DFT results

Crystal & Space group & System & Theory & Remark & Result \\
\hline
Ta5Mo4 & I4/mmm & (110) surface, 20.4 Å film & EAM (force field) & - & surface energy 2.15 J/m² \\
Ir8 V1 & I4/mmm & - & HSE & doubtful: it includes the strain energy of another functional's geometry & formation energy -0.24 eV per atom \\
A-site-ordered spinel CuInCr₄S₈ & - & substitutional Sn on the Cr site (Sn_Cr), sublattice concentration 1/8 & LDA & - & density of states within about 0.4 eV of the Fermi level 0.167 states/eV per atom; spin polarisation near the Fermi level -15.42 %; net spin moment of the cell 20 μB; largest spin moment on one atom 2.779 μB \\
Cr4 Ga1 Ni1 S8 & I4̄m2 & - & r²SCAN & - & density of states within about 0.4 eV of the Fermi level 0.401 states/eV per atom; spin polarisation near the Fermi level -10.40 %; largest spin moment on one atom 2.982 μB \\